DFT results

Calculations on AuCu2InSn4 in P-3m1 with SOGGA yield an electronic density of states near the Fermi level (within about 0.2 eV) of 0.440 states/eV per atom.